LDA predicts that a (001)-oriented surface of orthorhombic TiMo2 in Fmmm, #69 (19.7 Å slab) has a work function of 4.78 eV.
PBEsol+D3(BJ) predicts that a neutral As-on-Ga antisite (next to 4 As) in Ga2AlPAs2 in P3m1 (24-atom cell, from the pure elements) (remark: doubtful: it includes the strain energy of another functional's geometry) has a defect formation energy of 2.04 eV.